Crystal, Space group, System, Theory, Remark, Result
entrance-channel complex of the gas-phase Mo(CO)5 + HCl → MoHCl(CO)5 oxidative addition, -, singlet, ωB97X-D3(BJ), -, "entropy minus the summed entropies of the isolated reactants, all at 1 bar and 298 K -109.7 J/(mol K); Hirshfeld charge of the first reactant fragment -0.19 e"
(101) surface of α-cristobalite SiO2 with 4.9 fluorine atoms per square nanometer, -, "etch step (*O)2SiF2 + HF(g) → (*O)SiF3 + *OH (HF breaking the Si-O back bond; once the site has reacted with 1 HF), 1.63 nm² cell", rev-vdW-DF2//r2SCAN+rVV10, not checked against measurements, ΔE_ads prior to reaction (< 0 when bound) -0.19 eV; E(product) − E(separated reactants) -0.18 eV; energy change on forming the product from the separated reactants at the most favourable site identified -0.46 eV
a-HfO2 (6.7 OH/nm²), -, "reaction AlMe2(OiPr) → AlMe(OiPr)* + Me* (AlMe2(OiPr) = isopropoxodimethylaluminium), 1.19 nm² cell, gas at 10 Pa", transition-state theory on HSE06-D3(BJ)//r2SCAN+rVV10, r2SCAN+rVV10 missed its lab check on sticking probabilities; includes a rearrangement of the surface; one patch of a glass that a learned potential made; with estimated vibrations, decadic logarithm of the rate coefficient in s⁻¹ for reaction out of the adsorbed state at 250 °C 5.2
Al(C2H5)3* → Al(C2H5)2* + C2H5* on Al-terminated RuAl(100), -, -, RPBE//rev-vdW-DF2, -, forward activation barrier from the adsorbed reactant 0.70 eV; saddle-point energy with respect to the gaseous reactant 0.40 eV
gaseous CHF2CF2CH2F, -, "name: 1,1,2,2,3-pentafluoropropane", binary-encounter-Bethe (BEB) theory on Hartree-Fock orbitals with an ωB97M-V threshold, not checked against measurements; its ionization threshold is unsure, total ionisation cross section σ_ion for 15 eV electrons 0.138 Å²; total ionisation cross section σ_ion for 20 eV electrons 0.844 Å²; total ionisation cross section σ_ion for 30 eV electrons 3.70 Å²; total ionisation cross section σ_ion for 50 eV electrons 7.33 Å²; total ionisation cross section σ_ion for 70 eV electrons 8.96 Å²; total ionisation cross section σ_ion for 100 eV electrons 9.77 Å²
gas-phase reaction W(NtBu)2(OMe)2 → W(NtBu)2(OMe) + OMe, -, -, a collision-limit estimate on PBE0-D3(BJ), not checked against measurements, log10 of an upper bound on the high-pressure rate constant in s⁻¹ at 200 °C -24.8; log10 of an upper bound on the high-pressure rate constant in s⁻¹ at 300 °C -17.0; log10 of an upper bound on the high-pressure rate constant in s⁻¹ at 400 °C -11.5
O-deficient site (V_O) with added N close to the a-HfO2/a-In3GaZn2O8 interface, -, 0.1 Å into the amorphous HfO2 from interface 1, hybrid DFT (HSE06), one site in one model, "total spin magnetisation in charge state +1 0.00 μ_B; nearest-neighbour distance of the N atom (N–O), q = +1 1.524 Å; IAO charge on the nitrogen atom (q = +1) -0.72 e"
"amorphous multicomponent oxide with In, Ga and Zn cations in a mole ratio of 2:1:3", -, "O atom (bonded to 1 Ga and 3 Zn; 3.37 Å from the defect) at interstitial H (charge +1; as a hydroxyl; nearest metals Zn at 2.5 Å, Zn at 2.5 Å, In at 2.7 Å, Zn at 2.7 Å and In at 3.0 Å)", DFT (r2SCAN), "such values missed their lab check; a learned potential made the glass; the sign means little, as η is near 1", oxygen-17 quadrupolar coupling C_Q -2.10 MHz; EFG tensor asymmetry 0.97
gaseous MoF2Cl2, -, name: dichlorodifluoromolybdenum, r2SCAN-D4//ωB97X-D3(BJ), "the singlet is spin-contaminated, so the true gap is probably about twice this", "singlet–triplet splitting ΔEST (singlet minus triplet, no ZPE) 0.42 eV"
an isolated pair of neutral N and Hg atoms, -, "lowest electronic state found, classical scattering by the repulsive part of the potential, by centre-of-mass energy", scalar-relativistic r2SCAN, not checked against measurements, diffusion cross section at 100 eV 2.99 Å²; diffusion cross section at 300 eV 1.80 Å²; diffusion cross section at 1000 eV 0.926 Å²; diffusion cross section at 3000 eV 0.440 Å²
zinc-blende BP, F-43m, interstitial Ta, hybrid DFT (HSE06), a lower state may be missing; this method missed its lab check, lower end of the stable charge-state range -1 e
Heusler ScCu2In, Fm-3m, -, r2SCAN + spin-orbit coupling, not checked against measurements, ρλ at constant λ 13.6 ×10⁻¹⁶ Ω m²